DFT results

According to HSE, Ga4SiSe7 [Pc] has a calculated energy gap of 2.33 eV.